Within DFT-r2SCAN, the (101) face of In2Ba4O (space group I41/amd, no. 141) is found to have a workfunction of 2.12 eV. perovskite LuLaO3 was studied in Boltzmann equation in r2SCAN, where its relative coherence contribution to the lattice thermal conductivity at 300 K (BTE, r2SCAN) equals 16.71 %, its κ_L anisotropy (max/min) at 300 K from the r²SCAN phonon BTE equals 1.06, its κ_lat along the lowest-conductivity axis (T = 300 K, r²SCAN) equals 2.65 W/mK, its average relative linewidth ⟨Γ/ω⟩ at 300 K from the r2SCAN phonon Boltzmann equation equals 4.12 % and its direction-averaged lattice contribution to the thermal conductivity at 300 K from Boltzmann transport theory at the r2SCAN level equals 2.76 W/mK. Within AMSET without the carriers' screening of phonons (r2SCAN's bands fitted to HSE06's, with spin-orbit coupling), Ga3O7As (space group R3m, no. 160) is found to have an AMSET-calculated electron mobility μ_e at 900 K of 13 cm² V⁻¹ s⁻¹, an n-type PF_max at 900 K calculated with AMSET of 2.3 μW/(cm K²), an n-type Seebeck coefficient S (10¹⁹ cm⁻³, 900 K, AMSET) of -274 μV K⁻¹, a peak n-type ZT at 900 K with an assumed lattice thermal conductivity of 0.17, a μ_e (AMSET, 900 K, second-best axis) of 13 cm² V⁻¹ s⁻¹ and an electron POP scattering rate at 900 K (undoped crystal) of 385.1 per ps. The (201) face of GaY2 (space group Pnma, no. 62) was studied in r2SCAN+rVV10, where its surface energy equals 1.26 J/m^2. The (110) face of Zr2Sc2O7 (space group Fd-3m, no. 227) was studied in DFT-r2SCAN (remark: perhaps lowered by a distortion), where its surface energy equals 0.77 J/m^2. The (111) face of NbTaLi6Te8 (space group P-4m2, no. 115) was studied in DFT-r2SCAN, where its surface energy equals 0.23 J/m^2. Within DFT-r2SCAN, Ti2ZrN2 (space group P-3m1, no. 164) (remark: the magnetic order is undecided) is found to have a largest site-resolved magnetic moment of 0.11 μB, a volume magnetization μ_0M of 0.07 T, a modulus of the electron spin polarization P(E_F) of 12 % and an energy change from FM to the most stable non-FM ordering of 2 meV per magnetic atom. Sc5O6 (space group C2/m) was studied in DFT-r2SCAN, where its ΔH_f equals -3.42 eV per atom. ordered Mg0.25Zn0.75O (space group Pmn21, no. 31) was studied in DFT-r2SCAN, where its net magnetization equals 0.00 μB/atom. The (10-10) face of ordered Sc1.5Al0.5N (space group P63/mmc, no. 194) was studied in DFT-r2SCAN, where its workfunction equals 3.09 eV. ZrLi2TeO6 (space group R3, no. 146) was studied in DFT-r2SCAN (remark: without LO-TO splitting), where its ω_max(Γ) equals 810 cm^-1. AuSi (space group P63/mmc) was studied in DFT-r2SCAN, where its compression modulus equals 116 GPa.